Calculations on Fe7C3 (Pnma) with r²SCANh yield a bulk modulus of 223 GPa. Measurements on Fe7C3 (phase not stated) find a bulk modulus of 186 GPa (300 K, ferromagnetic, from 0-7 GPa compression fit, powder X-ray diffraction).